Simulation summary

Formula & Symmetry & Case & Theory & Result \\
\hline
GaAs & P63/mmc, No. 194 & on the lattice of AlAs & MS2 & average DOS within approximately ±0.2 eV of the Fermi level 0.371 states/eV per atom; average Fermi velocity 8.489 10⁵ m/s \\
Ru2CeAs2 & I4/mmm, No. 139 & - & r2SCAN-L & average DOS within approximately ±0.2 eV of the Fermi level 1.085 states/eV per atom; degree of spin polarisation around EF 53.69 %; highest spin moment of any atom 0.838 μB \\